Computed values

Compound	Space group	Case	Method	Formation energy [eV]
Al5InN3P3	P3m1, #156	N_i⁰, 48 atoms per supercell, pure elements as reference	MACE-MPA-0 (machine-learned potential)	-1.8
V3ScB8	P6/mmm, #191	v_B⁰ (site 2 of 2), 48 atoms per supercell, pure elements as reference	PET-MAD-S 1.6 (machine-learned potential)	1.2